Calculated properties

We ran binary-encounter-Bethe (BEB) theory on G0W0 levels//ωB97X-D3(BJ) on gaseous WOCl4(AsH3) (name: (arsine)tetrachlorooxotungsten) (remark: not checked against measurements) and found that its total electron-impact ionization cross section at 100 eV is 23.8 Å², its total electron-impact ionization cross section at 200 eV is 18.5 Å², its total electron-impact ionization cross section at 500 eV is 10.7 Å² and its total electron-impact ionization cross section at 1000 eV is 6.41 Å².

When Rh migration by the vacancy mechanism in OsAl in Pm-3m (on Os's site, paired with a vacancy of Os) is calculated with RPBE on r2SCAN geometries (remark: not checked against measurements; activation energies built on it missed their lab check), the migration barrier (in all three dimensions) is 2.83 eV and the top of the highest hop in which the guest moves (above the lowest guest-vacancy pair) is 2.29 eV.

We ran harmonic transition-state theory on rev-vdW-DF2 on HCOOH(ads) → COOH(ads) + H(ads) on Rh(111) at a F precoverage of 9.9 nm⁻² (1.01 nm² cell) (remark: this method missed its lab check on clean surfaces' barriers; the barrier may be too high, as the path starts above the reactants' lowest state) and found that its log10 of the forward rate constant in s⁻¹ (200 °C) is 2.0, its log10 of the forward rate constant in s⁻¹ (300 °C) is 3.8, its log10 of the forward rate constant in s⁻¹ (400 °C) is 5.0 and its log10 of the backward rate constant in s⁻¹ (300 °C, per site at unit coverages) is 5.2.

We ran RPBE//rev-vdW-DF2 on atomic Ir adsorbed on Al/Ir-terminated IrAl(110) precovered with 15.6 Al per nm² (1.02 nm² cell) (remark: the same calculation in rev-vdW-DF2 missed its lab check on clean surfaces) and found that its formation energy (against Ir(s)) is -0.13 eV and its change in adsorption energy from the clean surface (positive if weaker) is -1.66 eV.